DFT results

r2SCAN predicts that a Ga atom (bonded to 4 O; 3.21 Å from the defect) at interstitial H (charge -1; as H on metal; nearest metals Ga at 1.7 Å, Zn at 1.9 Å, Ga at 2.4 Å, Ga at 2.6 Å and Ga at 3.2 Å) in melt-quenched amorphous InGaZnO4 (quench rate 3 K/ps) (remark: such values missed their lab check; a learned potential made the glass; usually not the lowest form at this charge) has a C_Q (e²qQ/h) of ⁷¹Ga of 18.1 MHz and an EFG asymmetry parameter η of 0.27.